First-principles data

Crystal & System & Functional & Remark & Result \\
\hline
clean (010) surface of β-Ga$_2$O$_3$ & surface Ga atom (bonded to 5 O; 1.7 Å below the adsorbate-free surface's top heavy atom) beside reacted SiF4 (split into F3Si (on Ga and O) and F (on Ga)), at a coverage of 0.73/nm² & r²SCAN on r²SCAN+rVV10 geometries & the surface is metastable, as it has a lower form; other products may be lower & atoms-in-molecules (AIM) charge on Ga in the ground state 1.95 e; Bader charge on Ga in the core-hole state, including the charge of the hole 2.32 e \\
CuAu-I ordered In$_{0.5}$Ga$_{0.5}$As & pair made of C substituting for As and Sn substituting for In, In and Ga in alternate (001) planes (the real alloy is mostly random), charge 0, atom: Ga with 1 C at 2.07 Å and 3 As at 2.53 to 2.55 Å, 2.1 Å from the defect & r2SCAN meta-GGA & - & QTAIM atomic charge of Ga in the ground state 0.82 e; change in Ga Bader charge relative to the perfect crystal 0.14 e \\
MgO & pair made of Al substituting for Mg and Ga substituting for Mg, charge 0, atom: Ga with 6 O at 2.28 to 2.34 Å and 5 Mg at 2.93 to 2.95 Å, part of the defect & r2SCAN meta-GGA & - & QTAIM atomic charge of Ga in the ground state 0.73 e \\
GaP & Tc substituting for Ga, charge 0, atom: Ga with 4 P at 2.36 to 2.38 Å, 3.9 Å from the defect & r2SCAN meta-GGA & - & QTAIM atomic charge of Ga in the ground state 0.78 e; change in Ga Bader charge relative to the perfect crystal -0.02 e \\
1H-WSe$_2$ monolayer, free-standing, with two side-by-side Se vacancies in the upper Se plane and one Ga atom & adsorbed from below & r²SCAN+rVV10 & - & Q$_B$(Ga) 0.60 e; Hirshfeld-partitioned spin magnetization on Ga 0.00 Bohr magnetons; total spin magnetic moment 1 Bohr magnetons; nearest-neighbor Ga–Se distance 2.72 Å \\
amorphous InGaZnO$_4$ with 6.9 OH groups/nm² & surface Ga atom (bonded to 3 O, and to N of the adsorbate; 1.4 Å below the adsorbate-free surface's top heavy atom) beside the adsorbed product of the step O-H* + O-Zr(C5H5)(NMe2)2* → (O)2Zr(C5H5)(NMe2)* + HNMe2 (earlier: ZrCp(NMe2)3 binds at O-H and loses NMe2 as HNMe2), at a coverage of 0.86/nm² & r²SCAN on r²SCAN+rVV10 geometries & one small patch, and a learned potential made the glass; the surface is metastable, as it has a lower form; the product may have lower forms & atoms-in-molecules (AIM) charge on Ga in the ground state 1.76 e; Bader charge on Ga in the core-hole state, including the charge of the hole 2.08 e \\
GaAs & Re substituting for Ga, charge 0, atom: Ga with 4 As at 2.45 to 2.48 Å, 4.0 Å from the defect & r2SCAN meta-GGA & - & QTAIM atomic charge of Ga in the ground state 0.64 e; change in Ga Bader charge relative to the perfect crystal -0.03 e \\
monoclinic ZrO$_2$ & pair made of Ga substituting for Zr and La substituting for Zr, charge -2, atom: Ga with 6 O at 1.89 to 2.18 Å, part of the defect & r2SCAN meta-GGA & - & QTAIM atomic charge of Ga in the ground state 1.99 e \\